| Formula | Method | Remark | Result |
|---|---|---|---|
| KMgF₃ (100) (Pm3̄m)/MgAs₄ (101) (P4₁2₁2) interface | r2SCAN+rVV10 | - | ideal work of separation (W_sep) 0.458 J m⁻²; smallest cross-interface atomic separation 1.93 Å; interface dipole (ID) -0.966 eV |
| Os(0001) on Zr-ended Zr2SnC(0001) (211 MAX structure) | r2SCAN+rVV10 | - | separation work 5.28 J m⁻²; work of adhesion (capped at twice the metal surface energy) 5.28 J m⁻²; Young contact angle θ_Y 63.4 deg; film–substrate separation 2.44 Å |
| CuAlS₂ (110) (I4̄2d)/CdTe (110) (F4̄3m) interface | r2SCAN+rVV10 | - | ideal work of separation (W_sep) 0.315 J m⁻²; smallest cross-interface atomic separation 2.58 Å; interface dipole (ID) 0.386 eV |
| BaF₂ (110) (Fm3̄m)/RuSb₂ (110) (Pnnm) interface | r2SCAN+rVV10 | - | ideal work of separation (W_sep) 0.379 J m⁻²; smallest cross-interface atomic separation 2.11 Å; interface dipole (ID) -1.28 eV |
| LaGaO₃ (001) (Pnma)/CuAlS₂ (110) (I4̄2d) interface | r2SCAN+rVV10 | - | ideal work of separation (W_sep) 1.45 J m⁻²; smallest cross-interface atomic separation 1.85 Å; interface dipole (ID) -0.954 eV |
| P21 HfZrO4(001) [ferroelectric hafnia (100)] on Imm2 SrSi6N8(010) | r2SCAN+rVV10 | - | ideal work of separation (W_sep) 2.84 J m⁻²; smallest cross-interface atomic separation 1.65 Å; interface dipole (ID) -0.0973 eV |
| P21/c HfO2(11-1) on P4/ncc Sr3SiO5(101) | r2SCAN+rVV10 | - | ideal work of separation (W_sep) 2.14 J m⁻²; smallest cross-interface atomic separation 1.99 Å; interface dipole (ID) 1.89 eV |
| CdF₂ (111) (Fm3̄m)/Si₂N₂O (010) (Cmc2₁) interface | r2SCAN+rVV10 | - | ideal work of separation (W_sep) 1.75 J m⁻²; smallest cross-interface atomic separation 1.65 Å; interface dipole (ID) -1.43 eV |
| NbRu (111) (P4/mmm)/AlN (101̄0) (P6₃mc) interface, coincidence cell 2 | r2SCAN+rVV10 | this method failed a lab check: work of separation | ideal work of separation (W_sep) 2.81 J m⁻² |
| OsSi (110) (P2₁3)/SrGa₄O₇ (001) (C2/c) interface | r2SCAN+rVV10 | - | ideal work of separation (W_sep) 1.83 J m⁻²; smallest cross-interface atomic separation 1.68 Å; interface dipole (ID) 0.800 eV |
| Os(0001) on TaN-ended Ta2N(10−11) (ε-Fe2N structure) | r2SCAN+rVV10 | - | separation work 3.59 J m⁻²; work of adhesion (capped at twice the metal surface energy) 3.59 J m⁻²; Young contact angle θ_Y 90.8 deg; film–substrate separation 2.09 Å |
| NaCl (100) (Fm3̄m)/Ca₂SnO₄ (010) (Pbam) interface, coincidence cell 3 | r2SCAN+rVV10 | - | ideal work of separation (W_sep) 0.580 J m⁻²; smallest cross-interface atomic separation 2.31 Å; interface dipole (ID) 0.844 eV |